Simulation summary

At the r²SCAN level, CoRu3Ta4 in #139 shows a magnetic moment of 0.16 μB/atom.
At the r2SCAN+D3(BJ) level, V2SnS5Te in #156 (biaxially strained by +1% in the (0001) plane) shows a magnetic moment of 0.22 μB/atom.
At the GGA-PBEsol level, RuTi3 in #225 (pressure: 10 GPa) shows a magnetic moment of 0.00 μB/atom.
At the HSE level, Cu3Ag4Co in #6 shows a magnetic moment of 0.00 μB/atom.